Calculated properties

amorphous Al2O3 on amorphous InGaZn4O7, O atom (bonded to 3 Al at 1.85 to 1.94 Å; 5.0 Å from the defect's centre; 0.6 Å into the amorphous Al2O3 from the interface) at an O vacancy (charge +2; 1.0 Å into the amorphous InGaZn4O7 from the interface) in a stack / HSE06 ΔSCF (remark: atoms' shifts narrowly missed their lab check; one small model of the interface; includes a wider rearrangement of the stack) / O 1s core-level shift with respect to the mean binding energy in the interior of a-Al2O3 without the defect: 1.34 eV
aluminum nitride, hafnium-vacancy pair (Hf_Al–V_Al), charge -1, spin 1/2, about C1 symmetry, nucleus: Al with 4 N at 1.88 to 1.90 Å, 4.6 Å from the atom with the most spin / HSE06 (remark: the isotropic part lacks core polarization) / smallest-magnitude principal value of the ²⁷Al hyperfine tensor: 4.36 MHz / principal ²⁷Al hyperfine coupling of second-largest magnitude: 4.39 MHz / largest-magnitude principal component of A(²⁷Al): 7.64 MHz
hydroxylated α-Al2O3(0001) (15.3 bridging OH/nm²), O atom (in a molecule with no bond to the surface; bonded to C; accepting 2 H bonds from O) of intact adsorbed benzaldehyde, coverage 0.73 × 10¹⁴ cm⁻² / r²SCAN ΔSCF on r²SCAN+rVV10 geometries (remark: not checked against measurements) / initial-state part of the O 1s shift (relative to O bonded to C in gaseous benzaldehyde): 0.01 eV
ZnF2(110) with a single extra ZnF2 formula unit, ligand transfer F* + AlCl(CH3)2 → Cl* + AlF(CH3)2, which hands Cl to the added Zn atom (originally bonded to 5 F), 1.65 nm^2 surface supercell / r²SCAN+rVV10 (remark: this method missed its lab check on barriers; a higher saddle may lie on the way; the product has a lower form) / effective activation energy Ea,eff (largest uphill climb from any state to a later one, desorption included): 2.26 eV
amorphous Ga-Zn oxide (Ga:Zn = 2:1), O atom (bonded to 2 Ga and 2 Zn at 1.99 to 2.13 Å), defect-free, quenched sample 4 / r2SCAN (remark: such values missed their lab check; a learned potential made the glass) / ¹⁷O C_Q: 2.29 MHz / quadrupolar asymmetry parameter ηQ: 0.76
ZrF4 (β polymorph), (100) surface, ligand transfer F* + SiBr4 → Br* + SiFBr3, which hands Br to a top Zr atom (originally bonded to 6 F), 1.54 nm^2 surface supercell / transition-state theory on HSE06-D3(BJ)//r²SCAN+rVV10 (remark: r2SCAN+rVV10 missed its lab check on barriers) / log10 r (r in s⁻¹ per free site) from the gas phase at 1 Torr, 150 °C: -3.9 / log10 r (r in s⁻¹ per free site) from the gas phase at 1 Torr, 250 °C: -3.2 / log10 r (r in s⁻¹ per free site) from the gas phase at 1 Torr, 350 °C: -2.7 / log10 of the surface reaction rate constant in s⁻¹ at 150 °C, from the adsorbed state: 1.9 / log10 of the surface reaction rate constant in s⁻¹ at 250 °C, from the adsorbed state: 3.8 / log10 of the surface reaction rate constant in s⁻¹ at 350 °C, from the adsorbed state: 5.1
a single N adatom on bare MgO(100) / transition-state theory on r²SCAN+rVV10 (remark: this method missed its lab check on barriers; assumes that the spin changes freely along the path) / hopping rate per path in the easiest direction at 25 °C: 160 s⁻¹ / hopping rate per path in the easiest direction at 100 °C: 46000 s⁻¹ / hopping rate per path in the easiest direction at 250 °C: 3.1e+07 s⁻¹ / hopping rate per path in the easiest direction at 400 °C: 1.2e+09 s⁻¹
bixbyite indium oxide, gallium-molybdenum pair (Ga_In–Mo_In), charge +2, spin 1/2, on the In site with 6 O at a mean 2.19 Å and the In site with 6 O at a mean 2.19 Å, about C1 symmetry, nucleus: Mo with 6 O at 1.82 to 2.21 Å, part of the defect and with the most spin / PBEsol on HSE06 geometries (remark: transition-metal guests' couplings missed their lab check; the orbital term is left out, and may be large) / isotropic ⁹⁵Mo hyperfine coupling a: 48.5 MHz / anisotropic ⁹⁵Mo hyperfine constant b (A∥ = a + 2b): 26.6 MHz
ferroelectric o-phase (Pca21) Hf0.5Zr0.5O2 (001) layer between two grounded N-terminated ZrN (111) contacts, 8 cation planes thick, ordered alloy, rock-salt ZrN strained to fit the film, abrupt single-domain model, polarization counted from cubic fluorite, at the interface that the polarization points toward / r²SCAN+rVV10 (remark: not checked against measurements; the electrode is strained by up to 6.7%; an electrode reconstructed; the film reconstructed here) / areal number density of zirconium–zirconium contacts between film and electrode: 15.1 per nm² / shortest Zr(film)–Zr(electrode) distance: 3.05 Å / avg. film-to-electrode Zr–Zr contact length: 3.67 Å
monolayer SnSSe on monolayer ZrS2, S-Sn-Se from the bottom, in AbC AbC stacking, stacking notation starts at the bottom, capitals mark anions, common in-plane lattice imposed on the layers / LDA (remark: not checked against measurements) / valence band edge referenced to the upper vacuum level: -5.985 eV / CB edge position vs. top vacuum level: -5.415 eV
hydroxylated monoclinic HfO2(-111), with 2.3 terminal OH and 2.3 bridging OH per nm², C atom (in C4H12N2Sn; bonded to 3 H and N; one of 4 alike) of the adsorbed product of the step O-H* + O-Sn(NMe2)3* → (O)2Sn(NMe2)2* + HNMe2 (earlier: Sn(NMe2)4 binds at O-H and loses NMe2 as HNMe2), coverage 0.76 per nm² / HSE06 ΔSCF on r²SCAN+rVV10 geometries (remark: its lab check passed, but had no case like this; the product may have lower forms) / binding energy Eb of the carbon 1s level with respect to the vacuum level of the surface without adsorbates (calibrated to one measured line): 290.63 eV
3C-silicon carbide (space group F-43m), carbon self-interstitial, 3C polytype, charge 0, D2d symmetry, local vibrational mode: the 2nd highest of 2, 2-fold degenerate / r2SCAN (remark: the ground state's spin is unsure) / harmonic frequency: 1040 cm^-1 / harmonic frequency with ¹³C substituted for ¹²C at the defect C atom: 1024 cm^-1